First-principles data

Calculations on a 5-atom Fe cluster on bare TiN(111), ending in Ti (unreacted with the surface) with r2SCAN+rVV10 (remark: this method missed its lab check; the slab's magnetism may be an artefact; its magnetic state differs between methods) yield an energy of the heaped or upright form less the flat-lying form of 1.09 eV. Calculations on the Ag cluster of 4 atoms on the hydroxylated α-Al2O3(0001) surface, with 15.3 bridging OH per nm² (unreacted with the surface) with rev-vdW-DF2 (remark: the same calculation in r2SCAN+rVV10 missed its lab check; the flat form isn't level) yield an energy of the heaped or upright form less the flat-lying form of -0.18 eV. With PBEsol, we obtain for a cluster of 5 Sb atoms on α-cristobalite SiO2(101) with 4.9 surface F per nm² (unreacted with the surface) (remark: the same calculation in r2SCAN+rVV10 missed its lab check; the flat form isn't level) an energy of the heaped or upright form less the flat-lying form of -1.10 eV. With PBEsol, we obtain for a 5-atom Ag cluster on the bare, p(2×2)-reconstructed Si(100) surface with buckled dimers (unreacted with the surface) (remark: the same calculation in r2SCAN+rVV10 missed its lab check) an energy of the heaped or upright form less the flat-lying form of 0.89 eV. With r2SCAN+rVV10, we obtain for Ir_3 cluster on monolayer MoS2 (unreacted with the surface) (remark: this method missed its lab check; rests on an intact structure that is metastable against reacting with the surface) an energy of the heaped or upright form less the flat-lying form of -0.25 eV. With r2SCAN+rVV10, we obtain for a 4-atom Rh cluster on Cu(100) (unreacted with the surface) (remark: this method missed its lab check; a larger cell may hold a lower, longer shape) an energy of the heaped or upright form less the flat-lying form of 2.22 eV.